Computed values

PET-OMat-S (machine-learned potential) run on CuBaGe₃ (I4mm) finished: second-order elastic constant C44 = 38.82 GPa, Poisson's ratio ν_H in the Hill approximation = 0.292, longitudinal sound speed in the polycrystalline material = 3.885 km s⁻¹, polycrystalline shear wave velocity = 2.107 km s⁻¹, θ_D from the mean sound velocity = 250.4 K
hybrid DFT (HSE06) run on Ni₂IrRu₃ (P3m1) finished: second-order elastic constant C44 = 105.0 GPa, Poisson's ratio ν_H in the Hill approximation = 0.298, longitudinal sound speed in the polycrystalline material = 6.038 km s⁻¹, polycrystalline shear wave velocity = 3.237 km s⁻¹, θ_D from the mean sound velocity = 462.4 K